Simulation summary

r2SCAN with HSE06 band edges gives Si on Al's site in Ga3AlO6 [R-3] (in the growth that favours it most) (remark: further charges may be stable) a formation energy with Fermi level at valence band top (charge +1) of -2.64 eV and a formation energy with Fermi level at valence band top (charge 0) of 2.61 eV.
r2SCAN with HSE06 band edges predicts that Ge-site P (P_Ge) in ordered Ge0.3125Si0.6875 [Cm, no. 8] (Wyck. 2a, frac. coords. 0.53 0 0.61, most defect-favoring growth limit) has a formation energy with Fermi level at valence band top (charge +1) of -0.08 eV and a formation energy with Fermi level at valence band top (charge 0) of 0.94 eV.
r2SCAN with HSE06 band edges predicts that interstitial La in La3GaO6 [Cmc21] (in the growth that favours it most) has a formation energy with Fermi level at valence band top (charge -3) of 18.86 eV.
r2SCAN+rVV10 with HSE06 band edges gives O-site S (S_O) in C6H4Ag2N2O5 [P2_1/c, no. 14] (4e (0.27, 0.04, 0.38), μi from equilibrium with the host's decomposition phases) a formation energy with Fermi level at valence band top (charge 0) of 0.70 eV.
r2SCAN with HSE06 band edges predicts that O-site N (N_O) in Li2Rb2SiO4 [P-1, no. 2] (Wyckoff 2i, x = 0.14, y = 0.36, z = 0.61, growth conditions giving the defect its lowest formation energy) has a formation energy with Fermi level at valence band top (charge +2) of 0.65 eV, a formation energy with Fermi level at valence band top (charge +1) of 1.02 eV, a formation energy with Fermi level at valence band top (charge 0) of 1.80 eV and a formation energy with Fermi level at valence band top (charge -1) of 4.71 eV.
r2SCAN with HSE06 band edges predicts that S-site N (N_S) in HgAg4Ge2S7 [Cc, no. 9] (Wyck. 4a, frac. coords. 0.24 0.17 0.86, most defect-favoring growth limit) has a formation energy with Fermi level at valence band top (charge 0) of 3.05 eV and a formation energy with Fermi level at valence band top (charge -1) of 3.14 eV.
r2SCAN with HSE06 band edges predicts that Er vacancy in KErO2 [R-3m] (in the growth that favours it most) has a formation energy with Fermi level at valence band top (charge +3) of 3.73 eV, a formation energy with Fermi level at valence band top (charge +1) of 4.25 eV, a formation energy with Fermi level at valence band top (charge -2) of 7.23 eV and a formation energy with Fermi level at valence band top (charge -3) of 9.49 eV.
r2SCAN+rVV10 with HSE06 band edges gives O on S's site in 4H-SnS2 [P63mc] (site 2b at 1/3 2/3 0.38, in the growth that favours it most) a formation energy with Fermi level at valence band top (charge +2) of 0.60 eV, a formation energy with Fermi level at valence band top (charge +1) of 0.59 eV and a formation energy with Fermi level at valence band top (charge 0) of 0.71 eV.
r2SCAN with HSE06 band edges gives Se-site N (N_Se) in OsSbSe [P2_1/c, no. 14] (at the defect's most favorable μ limit) (remark: further charges may be stable) a formation energy with Fermi level at valence band top (charge +1) of 3.14 eV, a formation energy with Fermi level at valence band top (charge 0) of 3.92 eV and a formation energy with Fermi level at valence band top (charge -1) of 4.64 eV.
r2SCAN+rVV10 with HSE06 band edges gives Nb-site Cr (Cr_Nb) in NbAg3Se2S2 [Cmm2, no. 35] (at the defect's most favorable μ limit) (remark: further charges may be stable) a formation energy with Fermi level at valence band top (charge +1) of 2.07 eV, a formation energy with Fermi level at valence band top (charge 0) of 1.87 eV and a formation energy with Fermi level at valence band top (charge -1) of 2.55 eV.
r2SCAN+rVV10 with HSE06 band edges predicts that Te vacancy in RhTe6I3 [R-3c] (in equilibrium with the phases into which the crystal would decompose) (remark: further charges may be stable) has a formation energy with Fermi level at valence band top (charge +2) of 0.22 eV, a formation energy with Fermi level at valence band top (charge +1) of 0.51 eV, a formation energy with Fermi level at valence band top (charge 0) of 1.16 eV, a formation energy with Fermi level at valence band top (charge -1) of 2.51 eV and a formation energy with Fermi level at valence band top (charge -2) of 3.67 eV.
r2SCAN with HSE06 band edges predicts that Zn-site Li (Li_Zn) in ordered ZnSe0.75S0.25 [R3m, no. 160] (Wyck. 3a, frac. coords. 0 0 0.74, most defect-favoring growth limit) has a formation energy with Fermi level at valence band top (charge 0) of 0.86 eV and a formation energy with Fermi level at valence band top (charge -1) of 0.97 eV.